## the gas-phase dissociative electron attachment e⁻ + [LiF]2 → LiF⁻ + LiF
r2SCAN-D4//ωB97X-D3(BJ) results
remark: not checked against measurements
thermochemical threshold energy at 0 K: 2.20 eV

## gas-phase ion-pair dissociation e⁻ + NHF → NF⁺ + H⁻ + e⁻
PBE0-D3(BJ)//ωB97X-D3(BJ) results
remark: not checked against measurements
thermochemical threshold energy at 0 K: 14.88 eV

## CCl2⁺ + Br + 2e⁻ channel in electron ionization of gaseous CCl2Br
PBE0-D3(BJ)//ωB97X-D3(BJ) results
remark: not checked against measurements
thermochemical threshold energy at 0 K: 11.43 eV

## the gas-phase dissociative ionization e⁻ + SiMe2(OSiMe3)2 → (CH3)3SiOSi(CH3)2OSi(CH2)(CH3)2 + H⁺ + 2 e⁻, parent molecule: octamethyltrisiloxane
r2SCAN-D4//ωB97X-D3(BJ) results
remark: not checked against measurements
thermochemical threshold energy at 0 K: 17.70 eV

## the gas-phase dissociative electron attachment e⁻ + CoOI2 → CoI2⁻ + O
PBE0-D3(BJ)//ωB97X-D3(BJ) results
remark: not checked against measurements; a ground state's spin is unsure; an electronic state is unsure
thermochemical threshold energy at 0 K: -0.86 eV

## gas-phase ion-pair formation e⁻ + InMeF2 → InMeF⁺ + F⁻ + e⁻
r2SCAN-D4//ωB97X-D3(BJ) results
remark: not checked against measurements
thermochemical threshold energy at 0 K: 8.67 eV

## gas-phase dissociative ionization e⁻ + Mg(OH)(OiPr) → Mg(OH)⁺ + OiPr + 2 e⁻
r2SCAN-D4//ωB97X-D3(BJ) results
remark: not checked against measurements
thermochemical threshold energy at 0 K: 11.32 eV

## gas-phase dissociative electron attachment e⁻ + InMe(NMe3) → In(NMe3) + CH3⁻
r2SCAN-D4//ωB97X-D3(BJ) results
remark: not checked against measurements
thermochemical threshold energy at 0 K: 2.22 eV